DFT results

Calculations on ordered Zr0.25Ti0.75Si0.5Ge0.5 in #6 (at 4 GPa) with DFT-LDA yield a calculated band gap of 0.00 eV.

With r2SCAN meta-GGA, we obtain for Sc2AlN3 in #139 (+2.4% biaxial strain in the (110) plane) a calculated band gap of 0.74 eV.

With rSCAN, we obtain for NbFeCoSi in #216 (+3% uniaxial strain along [110]) a calculated band gap of 0.00 eV.

With DFT (PBEsol), we obtain for Sr2ScReO6 in #225 (+2.25% biaxial strain in the (001) plane) a calculated band gap of 0.00 eV.

With HSE06@PBE, we obtain for rocksalt BaO a calculated band gap of 3.49 eV. When it is measured, the band gap is 3.98 eV (NaCl structure, 2 K, direct, at X).

With PBE+D3, we obtain for 1T-SnS2 (-1.2% uniaxial strain along [1-100]) a calculated band gap of 1.34 eV. Experimentally, SnS2 (P-3m1) has a band gap of 2.1 eV (n-type).

Calculations on Nb2VRe in P2/m (+1% uniaxial strain along [010]) with rev-vdW-DF2 yield a calculated band gap of 0.00 eV.

With DFT (PBE), we obtain for CuGaAsBr in I212121 (remark: doubtful: the gap is so narrow that the bands may be crossed or inverted) a calculated band gap of 0.06 eV.

With GW (G₀W₀@LDA), we obtain for ordered Sn0.5Si0.5O2 in #65 (-1% uniaxial strain along [100]) a calculated band gap of 3.95 eV.

With GFN1-xTB (tight binding), we obtain for a nanosheet of Pt3TeS2Se3 (+1% biaxial strain in its plane) a calculated band gap of 1.09 eV.

With HSEsol, we obtain for ordered Sn0.5Ge0.5O2 in #65 (+3% uniaxial strain along [001], other dimensions held) a calculated band gap of 2.26 eV.

Calculations on ordered Cd0.25Hg0.25Zn0.5S in #8 with HSE06@PBE yield a calculated band gap of 1.88 eV.

With r²SCAN+rVV10, we obtain for V2SSe3 in P3m1 a calculated band gap of 0.00 eV.

With DFT (PBEsol), we obtain for Ti4VC2N3 in #160 a calculated band gap of 0.00 eV.

With GFN1-xTB (tight binding), we obtain for SnSi7C8 in P3m1 (+6.75% shear strain between [11-20] and [0001]) a calculated band gap of 1.51 eV.

Calculations on T2-V5B2Si (+2% uniaxial strain along [110]) with DFT (PBEsol) yield a calculated band gap of 0.00 eV.